DFT results

- chalcopyrite CuBSe2, (110) surface plane, 7.4 Å thick film: TASK ionization potential 5.06 eV
- Sn5TeSe5 (space group P-1), As(Se) (site 1 of 3), sublattice concentration 1/15: DFT-PBEsol ΔE_sub 1.16 eV
- InAg6Ga (space group P4/mmm): MS-PBEl volume per atom 17.5 Å³/atom
- VInMgCl6 (space group P312), (11-20) surface plane, 12.6 Å thick film: DFT-PBEsol specific surface energy 0.21 J m⁻²
- CuAsTe3 (space group Cmc21): HISS calculated direct gap Eg,dir 0.596 eV
- AlPtMo5Ti (space group Pmm2), Pt(Ti)^0, 32 atoms per supercell: DFT-PBEsol D(E) averaged from about 0.4 eV below to about 0.4 eV above EF 0.794 states/eV per atom
- ordered Mg3In0.5Al0.5 (space group P4/mmm), Ag(Mg) (next to 2 Al, 2 In and 8 Mg), x_Ag = 8.33%: DFT-HSE06 D(E) averaged from about 0.4 eV below to about 0.4 eV above EF 0.383 states/eV per atom
- orthorhombic copper germanate: r²SCAN+D3(BJ) (remark: not the ground state) largest local spin magnetic moment μ_spin 0.682 μB
- BaCF (space group C2/m), Si(C), sublattice concentration 1/8: DFT-r2SCAN a 7.718 Å, cell length b 4.447 Å, c-axis length 7.894 Å, average distance from the dopant site to its nearest neighbor 1.665 Å, relative variation of the volume per atom 4.860 %
- GaAl2N2P (space group P3m1): DFT-PBEsol incompressibility 135 GPa
- Mg2SrP2O8 (space group P-3), (10-11) surface plane, 3.9 Å thick film: HSE12s calculated direct gap Eg,dir 5.905 eV
- CaGeSeO6 (space group P312), (11-20) surface plane, 4.9 Å thick film: DFT-r2SCAN ionization potential 6.77 eV
- ScIr2In (space group P4/mmm), Pd substituting for Ir, 1 in 16: SOGGA11 D(E) averaged from about 0.4 eV below to about 0.4 eV above EF 0.254 states/eV per atom
- Sc6SiAs2Se3 (space group C2/m): DFT-HSE06 D(E) averaged from about 0.4 eV below to about 0.4 eV above EF 0.274 states/eV per atom
- GaAlInP3 (space group Cm): DFT-r2SCAN formation energy per atom -0.34 eV/atom
- Sc4Sb3Se (space group Cmmm), Sn substituting for Sb (site 1 of 2), 1 in 12: DFT-PBEsol ΔE_sub 0.83 eV